Calculated properties

Crystal & Symmetry & Case & Theory & Remark & A$_{iso}$(³¹P) [MHz] & Axial hyperfine parameter b of phosphorus-31 (with A∥ = a + 2b) [MHz] \\
\hline
α-quartz SiO2 & P3221 & Ge on Si's site next to P on Si's site, charge 0, spin 1/2, about C1 symmetry, nucleus: P with 4 O at 1.49 to 1.55 Å, part of the defect, 3.17 Å from the atom with the most spin & r2SCAN on HSE06 geometries & this charge is never the stable one; the isotropic part lacks core polarization & 11.2 & 5.43 \\
sinoite (disilicon dinitride oxide) & - & complex formed by phosphorus substituting for silicon and a hydrogen interstitial defect (P$_{Si}$–H$_{i}$), charge -1, spin 1/2, about C1 symmetry, nucleus: P with 1 O at 1.63 Å and 1 N at 1.76 Å, part of the defect and with the most spin & DD-PBE0 on HSE06 geometries & this charge is never the stable one; the isotropic part lacks core polarization & 268 & 313 \\
zinc-blende gallium phosphide & - & gallium–phosphorus divacancy (VGa–VP), charge +2, spin 1, about Cs symmetry, nucleus: P with 4 Ga at 2.36 to 2.37 Å, 7.63 Å from the atom with the most spin, mean of 2 alike & r2SCAN on HSE06 geometries & the isotropic part lacks core polarization & 17.5 & 6.85 \\
4H-silicon carbide & P6$_3$mc & complex formed by phosphorus substituting for silicon and a carbon-site vacancy (PSi–VC), 4H polytype, charge 0, spin 1/2, on the quasi-cubic site of C and the quasi-cubic site of Si, about Cs symmetry, nucleus: P with 3 C at 1.85 to 1.86 Å, part of the defect, 3.13 Å from the atom with the most spin & HSE06 & the isotropic part lacks core polarization & -21.8 & -4.72 \\
ZB indium phosphide & - & phosphorus-site vacancy (VP), charge 0, spin 1/2, about D2d symmetry, nucleus: P with 4 In at 2.55 to 2.57 Å, 2.57 Å from the atom with the most spin, mean of 8 alike & DD-PBE0 on HSE06 geometries & this charge is never the stable one; a mean over unlike nuclei or directions; the isotropic part lacks core polarization & 78.5 & 12.3 \\
α-alumina & R$\bar{3}$c & phosphorus substituting for oxygen (PO), charge 0, spin 1/2, about C2 symmetry, nucleus: P with 4 Al at 2.12 to 2.24 Å, part of the defect and with the most spin & PBEsol on HSE06 geometries & the isotropic part lacks core polarization; in a test radical the isotropic part was over 25% off the all-electron value & 116 & 253 \\
InGaZnO4 & P2/m & P on O's site, Ga and Zn ordered in rows, charge +2, spin 1/2, on the O site with 2 Ga and 2 Zn at a mean 2.03 Å, about C1 symmetry, nucleus: P with 1 O at 1.61 Å, 1 Zn at 2.30 Å and 2 Ga at 2.32 Å, part of the defect and with the most spin & HSE06 & this charge is never the stable one; the isotropic part lacks core polarization & 110 & 209 \\
α-gallium nitride & - & complex formed by phosphorus substituting for nitrogen and a nitrogen-site vacancy (PN–VN), charge 0, spin 1/2, about Cs symmetry, nucleus: P with 4 Ga at 2.21 to 2.26 Å, part of the defect, 3.57 Å from the atom with the most spin & PBEsol on HSE06 geometries & the isotropic part lacks core polarization; in a test radical the isotropic part was over 25% off the all-electron value & -12.7 & -0.88 \\
beta-silicon nitride & - & complex formed by boron substituting for silicon and phosphorus substituting for silicon (BSi–PSi), charge +1, spin 1/2, about C1 symmetry, nucleus: P with 4 N at 1.65 to 1.67 Å, part of the defect, 4.1 Å from the atom with the most spin & r2SCAN on HSE06 geometries & the isotropic part lacks core polarization & -5.21 & 0.30 \\
zinc-blende gallium arsenide & F$\bar{4}$3m & phosphorus substituting for gallium (PGa), charge +1, spin 1/2, about C3v symmetry, nucleus: P with 4 As at 2.42 to 2.46 Å, part of the defect, 2.46 Å from the atom with the most spin & HSE06 & the isotropic part lacks core polarization & 2914 & 11.8 \\